DFT results

Compound & Symmetry & Case & Functional & Remark & Result \\
\hline
Mg$_3$B$_5$C & Amm2, #38 & under biaxial strain of +1.2% in the (010) plane & PBE & - & DOS within ~0.2 eV of E$_F$ 0.157 states/eV per atom; strain-induced change in total energy 2.933 meV atom⁻¹; mean in-plane stress σ$_∥$ (positive = tensile) 4.547 GPa \\
CoRu$_7$ & Amm2, #38 & -0.5% [001] uniaxial strain & PBEsol & - & DOS within ~0.2 eV of E$_F$ 0.946 states/eV per atom; strain-induced change in total energy 0.514 meV atom⁻¹; applied uniaxial stress (σ > 0 for tension) -2.427 GPa \\
ZrWS$_2$Te$_2$ & P$\bar{6}$m2, #187 & - & rVV10 & - & DOS within ~0.2 eV of E$_F$ 0.596 states/eV per atom \\
GeSi$_2$C$_2$ & R3m, #160 & under 1 GPa pressure & GFN1-xTB (tight binding) & doubtful: it relaxed to a cell whose proportions differ from the given one's by over 8% & DOS within ~0.2 eV of E$_F$ 0.327 states/eV per atom \\
vanadium (V) & Im$\bar{3}$m, #229 & under biaxial strain of +1.5% in the (110) plane & PBEsol & - & DOS within ~0.2 eV of E$_F$ 1.725 states/eV per atom; mean Fermi speed 4.016 10⁵ m/s; strain-induced change in total energy 3.014 meV atom⁻¹; mean in-plane stress σ$_∥$ (positive = tensile) 2.496 GPa \\
Si$_2$CGe & Cm, #8 & (010)-plane biaxial strain: -3.6%, cell clamped out of plane & AM05 & - & DOS within ~0.2 eV of E$_F$ 0.115 states/eV per atom \\
Ru$_5$Lu & P6/mmm, #191 & - & r2SCAN & - & DOS within ~0.2 eV of E$_F$ 0.965 states/eV per atom; spin polarization near the Fermi level -1.23 %; maximum atom-resolved spin moment 1.209 μ_B \\
CrMoC$_2$ & P6$_3$/mmc, #194 & under biaxial strain of -2% in the (0001) plane & PBEsol & doubtful: the average over energy may be far from the value at the Fermi level itself, and can even change the other way & DOS within ~0.2 eV of E$_F$ 0.307 states/eV per atom \\
MoTi$_3$Si$_4$ & Pmmm, #47 & under biaxial strain of -0.75% in the (010) plane & PBEsol & - & DOS within ~0.2 eV of E$_F$ 0.607 states/eV per atom; strain-induced change in total energy 1.793 meV atom⁻¹; mean in-plane stress σ$_∥$ (positive = tensile) -2.503 GPa \\
Pb$_7$C & Amm2, #38 & - & PBEsol & - & DOS within ~0.2 eV of E$_F$ 0.409 states/eV per atom \\
ReMoTe$_4$ & P$\bar{6}$m2, #187 & under 3 GPa pressure & PBEsol & - & DOS within ~0.2 eV of E$_F$ 0.576 states/eV per atom; maximum atom-resolved spin moment 0.000 μ_B \\
SnInAu$_2$Sb$_2$ & R3m, #160 & -0.75% [0001] uniaxial strain & PBE & - & DOS within ~0.2 eV of E$_F$ 0.427 states/eV per atom; strain-induced change in total energy -0.015 meV atom⁻¹; applied uniaxial stress (σ > 0 for tension) -0.083 GPa \\